DFT results

Calculations on the (001) surface of YbRh2Si2 [I4/mmm] (ending in half a plane of Yb over Si) with r2SCAN yield a mean in-plane tensile surface stress of 0.0 N/m.

Calculations on Co3Ga(100) [Fm-3m] (outermost layer half a plane of Co, subsurface CoGa) with r2SCAN yield a mean in-plane tensile surface stress of 1.6 N/m.

With r2SCAN, we obtain for AgHg2AlS4(100) [I-42m] (outermost layer 2 S, subsurface AgHg2Al) a mean in-plane tensile surface stress of -0.5 N/m.

With r2SCAN, we obtain for the (0001) surface of Sc2InSe [P63/mmc] (ending in half a plane of Se over Sc) a mean in-plane tensile surface stress of 0.9 N/m.

With r2SCAN, we obtain for Co6Si2B(0001) [P-62m] (outermost layer half a plane of Co3B, subsurface Co3Si2) a mean in-plane tensile surface stress of 2.4 N/m.

With r2SCAN, we obtain for ZrCu2P2(10-12) [P-3m1] (outermost layer P, subsurface Cu) a mean in-plane tensile surface stress of -0.4 N/m.

With r2SCAN, we obtain for the (0001) surface of CrN [P-6m2] (ending in half a plane of N over Cr) a mean in-plane tensile surface stress of 1.3 N/m.

With r2SCAN, we obtain for the (010) surface of Ca3La2Si4 [P21/c] (ending in CaLa over Si) a mean in-plane tensile surface stress of 0.8 N/m.

With r2SCAN, we obtain for the (001) surface of Ti2Pd3 [Cmcm] (ending in Ti2Pd3 over Ti2Pd3) a mean in-plane tensile surface stress of 1.8 N/m.

Calculations on Rb4P21I(001) [Cmcm] (outermost layer half a plane of Rb, subsurface 2 P) with r2SCAN+rVV10 yield a mean in-plane tensile surface stress of -0.1 N/m.

With r2SCAN, we obtain for YZnSn2(112) [P4/nmm] (outermost layer Sn, subsurface Y2Zn2Sn2) a mean in-plane tensile surface stress of 1.4 N/m.

With r2SCAN, we obtain for FeAs2(110) [Pnnm] (outermost layer As, subsurface As and 2 Fe) a mean in-plane tensile surface stress of 2.0 N/m.